We ran rev-vdW-DF2 on N–O bond scission of NO* to N* + O* over Ru(0001) (remark: this method missed its lab check) and found that its activation energy from the adsorbed reactant is 0.90 eV.

We ran r2SCAN + Boltzmann transport with a constant relaxation time on ThCr2Si2-type BaRu2As2 (I4/mmm, tetragonal) (structure optimized with r2SCAN) (remark: this method missed its lab check on Hall coefficients for a constant mean free path) and found that its initial slope dρ_H/dB of the ordinary Hall resistivity for B ∥ a at 295 K (negative if electron-like) is 5.62 ×10⁻¹⁰ m³/C, its low-field ordinary Hall coefficient RH at 295 K for B ∥ c is -9.11 ×10⁻¹⁰ m³/C and its directional mean of the ordinary Hall coefficient for ωcτ ≪ 1 at 295 K (RH < 0 for electrons) is 0.707 ×10⁻¹⁰ m³/C.

We ran ωB97M-V//ωB97X-D3(BJ) on the gas-phase dissociative electron attachment e⁻ + nBuSH → nPr⁻ + CH2SH (parent molecule: 1-butanethiol) (remark: not checked against measurements) and found that its thermochemical reaction threshold ΔE(0 K) is 3.56 eV.

When the reaction Mo(CO)6 → MoC6O6(NH2)* (in which the surface's Si-N bond parts, with what it took from the surface in brackets) at a full inhibitor layer of butanal (bound by butanal → C4H8O*; 0.9 per nm²) on amorphous Si3N4 film surface with NH2 and NH site densities of 4.3 and 4.3 nm⁻², respectively (10 Pa gas pressure, 1.16 nm² cell) is calculated with transition-state theory on rev-vdW-DF2//r2SCAN+rVV10 (remark: not checked against measurements; from a constrained structure, not a true saddle; its edge-sharing tetrahedra may be unusually reactive; one patch of a glass that a learned potential made; the product can fall back, so it assumes a further step that takes 1 s; the slab has a lower form; with estimated vibrations), the log₁₀ of the net reaction rate per surface site (s⁻¹) at 150 °C, side reactions ignored is -11.8, the log₁₀ of the net reaction rate per surface site (s⁻¹) at 250 °C, side reactions ignored is -10.2 and the log₁₀ of the net reaction rate per surface site (s⁻¹) at 350 °C, side reactions ignored is -10.6.

When an O atom (bonded to 1 Ga and 2 Zn; 3.28 Å from the defect) at an O vacancy holding one H (charge -1; as H on metal; the missing O was bonded to 2 In and 1 Ga; nearest metals Ga at 1.8 Å, In at 2.2 Å, Zn at 2.7 Å, Ga at 3.0 Å and In at 3.2 Å) in low-density a-InGaZnO4 (ρ = 4.75 g/cm³) is calculated with LAK on r2SCAN geometries (remark: such values missed their lab check; a learned potential made the glass; it may ionize in a larger cell; metals trap two of the electrons, and in HSE06 such forms are almost never as stable as charge +1; the sign means little, as η is near 1), the ¹⁷O QCC (C_Q) is -4.30 MHz.

When a C atom (bonded to H, C and S, and to Rh of the surface; one of 2 alike) of intact adsorbed thiophene on clean (111) surface of rhodium (surface coverage 1.01 nm⁻²) is calculated with r2SCAN ΔSCF on r2SCAN+rVV10 geometries (remark: not checked against measurements; at best metastable, as a reacted form is lower), the core-level C 1s binding-energy shift (relative to C bonded to H, C and S in gaseous thiophene, after adding the adsorbate-free surface's work function) is -0.96 eV, the initial-state part of the C 1s shift (relative to C bonded to H, C and S in gaseous thiophene, after adding the adsorbate-free surface's work function) is 1.92 eV and the final-state (screening) part of the C 1s shift (relative to C bonded to H, C and S in gaseous thiophene, after adding the adsorbate-free surface's work function) is -2.88 eV.

When the reaction N-AlEt2* + H → N-AlEt(CH2CH2)* + H2 (hydrogen abstraction by a radical; following N-H* + AlEt3 → N-AlEt2* + C2H6; the grafted Al is bonded to one N and one NH2 of the surface) on NH2/H-terminated AlN(10-10) (one NH2 per surface Al, one H per surface N) (simulation box cross-sectional area: 0.93 nm2) is calculated with r2SCAN+rVV10 (remark: no other adsorption site was searched), the ΔZPE_ads (pre-reaction state) is 0.01 eV.

We ran r²SCAN on a Zn atom (neighbours O at 1.97, 1.98 and 1.99 Å; H at 1.63 Å; nearest metal Zn at 2.87 Å; 1.63 Å from the defect) at interstitial H (charge -1; as H on metal; nearest metals Zn at 1.6 Å, Zn at 1.7 Å, Zn at 2.6 Å, Zn at 2.6 Å and Zn at 2.8 Å) in amorphous InZnO_x (In/Zn = 1/3) (remark: not checked against measurements; a learned potential made the glass; usually not the lowest form at this charge; includes a lasting rearrangement of the glass; without the cell's charged background, about 0.2 eV higher per unit of positive charge; with the core hole its sign may differ) and found that its initial-state chemical shift of the Zn 1s binding energy from its mean in the defect-free film is 0.57 eV and its initial-state Zn 1s core-level binding energy shift relative to the same atom in the defect-free structure is 0.40 eV.

We ran HSE on polar orthorhombic (Pca21) ZrO2 with Be on 9.38% of the cation sites and compensating vacancies on 4.69% of the O sites (zero pressure, one Zr29Be3O61 SQS) (remark: not checked against measurements; a more distorted form of the stress-free polar phase is lower) and found that its bulk modulus K (VRH) is 192 GPa and its Hill shear modulus, GH is 85 GPa.

When a Pca2_1 HfO2 (110) slab in vacuum (16 cation layers) (polar axis along c, clean surfaces) is calculated with r2SCAN+rVV10 (remark: the same calculation in HSE06 missed its lab check; the k-mesh can miss a band edge), the mean bulk-based ionization potential (IP) of the top and bottom surfaces is 6.24 eV.

When Ti_Mo with adjacent adsorbed H in monolayer 2H-MoSe2 without substrate is calculated with HSE (remark: the same atoms are lower as another defect; such values missed their lab check), the (0/−1) thermodynamic transition level above the valence band edge is 0.74 eV, the (0/−1) thermodynamic transition level below the conduction band edge is 1.24 eV and the (0/-1) charge transition level relative to the vacuum level is -4.98 eV.

We ran ωB97X-D3(BJ) on gaseous ZnEt(NMe2)⁺ (doublet, cation of: (dimethylamido)(ethyl)zinc) (remark: a structure keeps a stray imaginary mode) and found that its ZPE correction is 3.963 eV.

We ran r2SCAN with semicore states on an O atom (bonded to 3 In and 1 Ga at 1.86 to 2.59 Å) in amorphous InGaO_x (In/Ga = 1/1) (melt-quench model no. 2, without defects) (remark: such values missed their lab check; a learned potential made the glass) and found that its ¹⁷O QCC (C_Q) is 3.20 MHz.

We ran ωB97X-D3(BJ) on gaseous NBr2 (name: nitrogen dibromide) and found that its net Hirshfeld charge on the N atom is -0.13 e, its Hirshfeld charge per Br atom is 0.06 e, its Hirshfeld atomic spin population of nitrogen is 0.72 and its Hirshfeld spin on each Br is 0.14.

We ran transition-state theory on ωB97M-V//r2SCAN+rVV10 on the reaction O-SiMe3* + H2O → O-H* + SiMe3(OH) (inhibitor's displacement; following O-H* + SiMe3(NMe2) → O-SiMe3* + HNMe2; the grafted Si is bonded to one O of the surface) on α-cristobalite SiO2(101) with 4.9 single silanols per nm² (1.63 nm² cell) (remark: not checked against measurements) and found that its base-10 logarithm of the rate constant (s⁻¹) at 300 °C, with the adsorbed state as the initial state is -2.9 and its base-10 logarithm of the rate constant (s⁻¹) at 400 °C, with the adsorbed state as the initial state is -0.7.

When the reaction AlH2(acac)* → AlH(acac)* + H* on Ni(111) (acac: acetylacetonate) is calculated with optB88-vdW//rev-vdW-DF2 (remark: the same calculation in rev-vdW-DF2 missed its lab check), the ETS − E(gas-phase reactant) is -2.07 eV.

When the gas-phase reaction Zr(NiPr2)4 → ZrH(NiPr2)3 + iPrN=CMe2 is calculated with ωB97M-V//PBE0-D3(BJ) (remark: not checked against measurements), the enthalpy change of the reaction at 298 K is 136.9 kJ mol⁻¹, the ΔG_rxn at 298 K and 1 bar is 68 kJ mol⁻¹, the ΔG_rxn at 500 K and 1 bar is 21 kJ mol⁻¹ and the ΔG_rxn at 700 K and 1 bar is -24 kJ mol⁻¹.

When the PF3⁻ + Co(CO)(NO) fragmentation channel in DEA to gaseous Co(CO)(NO)(PF3) is calculated with PBE0-D3(BJ)//ωB97X-D3(BJ) (remark: not checked against measurements), the thermochemical reaction threshold ΔE(0 K) is 1.49 eV.

We ran HISS on N occupying the oxygen site in amorphous 3:1:2 In-Ga-Zn oxide (O site originally coordinated by three In atoms at 2.07, 2.13 and 2.15 Å) (remark: a learned potential made the glass; not checked against measurements, and a related check on crystals missed; a single hole may be bound too weakly; one site in one model) and found that its (0/−1) thermodynamic transition level below the conduction band edge is -0.27 eV and its (0/−1) thermodynamic transition level above the valence band edge is 3.49 eV.

We ran r2SCAN+rVV10 on an epitaxial Au film lattice-matched in plane to the bare MgO(100) substrate and found that its misfit strain εm of the film, referenced to its own fcc (100) (tensile positive) is 2.3 %.

When cubic SrNbO3 (structure optimized with r2SCAN) is calculated with PBEsol + Boltzmann transport with a constant relaxation time (remark: the same calculation in r2SCAN missed its lab check on Hall coefficients for a constant mean free path), the 295 K ordinary Hall coeff. (low field, − for electrons, + for holes) is -3.01 ×10⁻¹⁰ m³/C.

When the gas-phase dissociative ionization e⁻ + GeHBr2 → GeBr2⁺ + H + 2 e⁻ is calculated with B2GP-PLYP-D3(BJ)//ωB97X-D3(BJ) (remark: not checked against measurements), the thermochemical reaction threshold ΔE(0 K) is 10.87 eV.

When polar orthorhombic (Pca21) ZrO2 with Sc on 6.25% of the cation sites and compensating vacancies on 1.56% of the O sites ((001)-oriented film at +1% epitaxial strain, biaxial, one Zr30Sc2O63 special quasirandom structure, uniform switching through the Pbcm phase, oxygen ions passing through the cation planes) is calculated with HSE06 on r2SCAN+rVV10 geometries (remark: not checked against measurements), the energy barrier to polarisation reversal, ΔEb is 170.3 meV per formula unit.

We ran RPBE + Boltzmann transport with electron-phonon scattering on Ta2N (P-3m1) (remark: the same calculation in r2SCAN missed its lab check) and found that its phonon-limited electrical resistivity along a at 295 K is 21.0 μΩ cm, its phonon-limited electrical resistivity along c at 295 K is 12.6 μΩ cm, its electron-phonon resistivity ρe-ph at 295 K (inverse of the orientationally averaged conductivity) is 17.2 μΩ cm and its phonon-limited electron mean free path at 295 K, calculated as ρλ divided by the phonon-limited resistivity is 5.90 nm.